Crystal	Space group	System	Theory	Remark	Result
GeSiN2O	Cc	+3% biaxial strain in the (001) plane	DFT (LDA)	-	hole mass (harmonic mean over directions) 2.318 m_e
tetragonal BaPt₂Te₃	P4₁2₁2, No. 92	-	revPBE	doubtful	hole mass (harmonic mean over directions) 1.810 m_e
orthorhombic ordered CsBaCl₁.₅Br₁.₅	Pmm2, No. 25	-	MS2	doubtful	hole mass (harmonic mean over directions) 2.578 m_e
orthorhombic Mg₃PAs	Cmme, No. 67	-	DFT-PBE	-	hole mass (harmonic mean over directions) 0.475 m_e
ScYAl2N4	P-42m	-	rVV10	-	hole mass (harmonic mean over directions) 2.398 m_e
orthorhombic ordered PbS₀.₂₅Se₀.₂₅Te₀.₅	Fmmm, No. 69	-	DFT-PBE	-	hole mass (harmonic mean over directions) 0.125 m_e; energy relative to the Pmm2 order -1.427 meV/atom
trigonal HfSiO₄	P3̄m1, No. 164	-	DFT (LDA)	-	hole mass (harmonic mean over directions) 1.337 m_e
trigonal Zn₅HgSe₆	P3m1, No. 156	-	DFT (LDA)	doubtful: the gap is so narrow that the bands may be inverted	hole mass (harmonic mean over directions) 0.180 m_e
rutile HfO₂	-	-	DFT-PBEsol	-	hole mass (harmonic mean over directions) 2.066 m_e
LaSc4InN6	C2/m	-	DFT-PBEsol	-	hole mass (harmonic mean over directions) 0.505 m_e
trigonal Ba₃Hf₂ZrO₉	P3̄m1, No. 164	-	DFT-PBEsol	doubtful	hole mass (harmonic mean over directions) 1.164 m_e
orthorhombic CsBaBr₃	Pnma, No. 62	using the CsPbBr₃ cell parameters	LAK	-	hole mass (harmonic mean over directions) 2.796 m_e
monoclinic NaAgCuF₄	Pc, No. 7	+6.75% [010]/[001] shear strain	DFT (LDA)	doubtful	hole mass (harmonic mean over directions) 5.334 m_e; largest spin moment on one atom 0.659 μB; energy relative to the unstrained cell 3.341 meV/atom
orthorhombic ordered Sc₀.₄In₀.₂Al₀.₄N	Immm, No. 71	-1.5% uniaxial deformation along [100]	DFT (r2SCAN)	-	hole mass (harmonic mean over directions) 0.516 m_e; energy relative to the unstrained cell 3.358 meV/atom; uniaxial stress, positive in tension -6.630 GPa
orthorhombic PbZrO₃	Amm2, No. 38	under biaxial strain of +1.6% in the (001) plane	LAK	doubtful	hole mass (harmonic mean over directions) 0.677 m_e
monoclinic Si₂GeN₄	P2₁/m, No. 11	+2% uniaxial deformation along [100]	GLLB-SC	-	hole mass (harmonic mean over directions) 1.238 m_e